DFT results

| compound | case | functional | isotropic hyperfine parameter a for ¹⁷O [MHz] | anisotropic part b of the ¹⁷O hyperfine interaction (A∥ = a_iso + 2b) [MHz] | eQV_zz/h at the ¹⁷O nucleus [MHz] | EFG asymmetry parameter η | Voronoi spin population of the atom [electrons] | site-projected net spin of s character (PAW sphere) [electrons] |
|---|---|---|---|---|---|---|---|---|
| baddeleyite-type hafnia | lanthanum–carbon complex (La_{Hf}–C_{O}), charge 0, spin 1/2, on the O site with 4 Hf at a mean 2.20 Å, about C1 symmetry, nucleus: O with 4 Hf at 2.20 to 2.22 Å, 2.7 Å from the atom with the most spin | HSE06 | -5.58 | -2.33 | 0.70 | 0.89 | 0.013 | 0.001 |